Computed values

crystal, symmetry, case, method, remark, result
monoclinic HfO2, "P2_1/c, monoclinic", "S–N complex (S_O–N_O), charge -1, on the O site with 3 Hf at 2.04 to 2.14 Å and the O site with 4 Hf at 2.14 to 2.25 Å, atom: N with 4 Hf at 2.11 to 2.19 Å and 4 O at 2.55 to 2.71 Å, part of the defect", PBEsol ΔSCF on r²SCAN geometries, such values missed their lab check, ΔE_B(N 1s) relative to N_O (q = -1) 0.09 eV
"Ru(EtCp)2 adsorbed on a free monolayer of MoS2, with one top S in 16 missing", -, "molecular adsorption, coverage 0.72 nm⁻²", r²SCAN+rVV10, "the gap nearly closes, so it's sensitive to the cell and method", adsorbate net charge from Bader analysis 0.02 e; E_vac(after adsorption) − E_vac(before adsorption) -0.29 eV
otherwise bare In2O3(111) slab in the bixbyite structure carrying 6.8 adsorbed HF per nm², -, 1.78 nm² supercell, r²SCAN+rVV10, "a rebuilt layer, which a real surface needn't reach; from a provisional projection", "mean ICOHP of the intact In–O back bonds before modification, for surface In bonded to 2 F of the added atoms -3.63 eV; mean ICOHP of the intact In–O back bonds after modification, for surface In bonded to 2 added F -3.61 eV"
AlMo3, "Pm-3n, cubic", "(100) slab, outer planes as cut: AlMo2/Mo/AlMo2/Mo at depths of 0.0/1.2/2.5/3.7 Å", RPBE//rev-vdW-DF2, not checked against measurements, surface energy σ (at mid-range chemical potentials) 2.4 J/m^2
wurtzite Al0.67Sc0.33N(0001) capacitor with short-circuited Rh(111) electrodes, -, "8 cation planes thick, ordered alloy with zigzag chains of the rarer cation, fcc Rh strained to fit the film, abrupt single-domain model, at the interface that the polarization points toward", r²SCAN+rVV10, not checked against measurements, interplanar distance from the film's interfacial cation layer to the nearest electrode plane 2.40 Å; vertical buckling in the electrode's terminating layer at the interface 0.28 Å; Bader charge per unit area of the electrode half nearer the interface -4.73 e/nm²; average net Bader charge of the outermost N in the film -2.18 e; greatest out-of-plane protrusion of the film's N atoms past its interfacial cation layer -0.37 Å
gas-phase reaction Nb(SiH3)F4 → NbF4 + SiH3, -, -, PBE0-D3(BJ), not checked against measurements, bond strength as the dissociation enthalpy at T = 298 K 170.3 kJ/mol; ΔS_rxn at 298 K and 1 bar 144 J/(mol K)
amorphous In-Ga-Zn oxide (In:Ga:Zn = 3:1:1), -, "O atom (bonded to 2 In and 1 Ga at 1.86 to 2.20 Å), defect-free, quenched sample 2", r²SCAN with semicore states, such values missed their lab check; a learned potential made the glass, ¹⁷O QCC (C_Q) 5.00 MHz
neutral Al atom interacting with a neutral K atom in vacuum, -, "spin-polarized (unrestricted), lowest state found", scalar-relativistic r²SCAN, -, net number of unpaired electrons at 1.3 Å 2; net number of unpaired electrons at 1.4 Å 2; net number of unpaired electrons at 1.5 Å 2; net number of unpaired electrons at 1.6 Å 2; net number of unpaired electrons at 1.8 Å 2; net number of unpaired electrons at 2 Å 2
"(Li, Ta)-codoped w-AlN with Li on 8.33% and Ta on 8.33% of cation sites", -, "fully relaxed Al40Li4Ta4N48 supercell, one special quasi-random structure", GGA-PBEsol, the same calculation in r2SCAN+rVV10 missed its lab check, high-frequency relative permittivity ε_∞ perpendicular to c 5.18; high-frequency dielectric constant parallel to the c axis 5.72
neutral Ag atom interacting with a neutral I atom in vacuum, -, "pair energy minus the sum of the isolated-atom energies, lowest state found", scalar-relativistic PBE0, not checked against measurements, interatomic potential energy U(r) at r = 0.8 Å 698.5 eV; interatomic potential energy U(r) at r = 0.9 Å 445.8 eV; interatomic potential energy U(r) at r = 1 Å 282.7 eV; interatomic potential energy U(r) at r = 1.1 Å 178.6 eV; interatomic potential energy U(r) at r = 1.2 Å 113.2 eV; interatomic potential energy U(r) at r = 1.3 Å 72.12 eV
clean C54-TiSi2(001) slab, -, "N atom (in C2H6N; bonded to 2 C, and to Si of the surface) of reacted Sn(NMe2)4 (split into C2H6NSn (on Si and Ti), 2 × C2H6N (on Ti) and C2H6N (on Si)), coverage 0.64 × 10¹⁴ cm⁻²", r²SCAN+rVV10, "the thin slab distorts; the surface is metastable, as it has a lower form; other products may be lower", minimum bond distance r_min(N–C) 1.44 Å; distance from N to its farthest bonded C neighbor 1.45 Å; adsorbate–surface N–Si bond length 1.74 Å; height above the topmost non-hydrogen atom of the adsorbate-free surface 2.7 Å
the reaction cyclo[C(CH2CH3)(SiH)CHCHCHCH]* → (EtCp)* + SiH* on Ni/Si-terminated NiSi(111), -, -, optB88-vdW//rev-vdW-DF2, the same calculation in rev-vdW-DF2 missed its lab check; the surface itself rearranges, activation energy from the adsorbed reactant 0.57 eV